Calculated properties

## Cs₆CoZnCl₁₀ [I-42m], -2.4% strain applied along the [110] axis
DFT-PBEsol results
maximum site-projected spin moment: 2.381 Bohr magnetons
energy difference ΔE with respect to the unstrained lattice: 1.272 meV per atom
stress along the uniaxial loading direction (positive for tension): -0.454 GPa

## NaCu₃Ru₂S₆ [C2/m]
AM05 results
remark: doubtful: it includes the strain energy of another functional's geometry
heat of formation: -0.21 eV per atom